First-principles data

crystal, space group, system, expt., method, formation enthalpy [eV/atom]
SmPd5Ge, P4/mmm, -, -, DFT-PBE, -0.70
La13Rh4Sb9Te4, R3, -, -, DFT-PBEsol, -1.23
OsTe2, Pa-3, no spin, -, DFT-r2SCAN, -0.13
Ti3Fe2Co2Si, P-4m2, -, -, DFT-r2SCAN, -0.40
nickel oxide, P4_2/mmc, -, "NiO (NaCl type, Fm-3m): formation enthalpy = -58.4 kcal/mol (298 K)", DFT-PBE, -0.83
manganese iron zinc carbide (Mn4Fe3ZnC2), R-3m, -, -, DFT-r2SCAN, 0.05
Ta5Ni4Os3, P4/mmm, -, -, DFT-r2SCAN, -0.34
C-type chromium metaphosphate, Cc, -, -, r²SCAN+U, -2.43
TlGa3P4, P-43m, -, -, r²SCAN+rVV10, -0.31
Ta2VRe3, P63/mmc, -, -, DFT-r2SCAN, -0.24
FeBe3, P63/mmc, no spin, -, DFT-PBE, -0.16
tungsten manganese boride (W4MnB5), Cmcm, -, -, DFT-r2SCAN, -0.39